{"compound": "SrCoN", "space_group": "Cmcm", "method": "HSE06, on the structure from r²SCAN", "ion-clamped dielectric constant from the HSE06 hybrid functional": 8.00}